Simulation summary

Q: What does PBEsol give for CuSbTe2O8 (Pm) (remark: doubtful)?
A: The interaxial angle β in the conventional cell is 100.0 degrees and the mean Te-site bond distance (CN = 4) is 1.892 Å.

Task: estimate the PBE result for KCu7O4 (C2/m) (remark: doubtful).
Answer: interaxial angle β in the conventional cell 97.77 degrees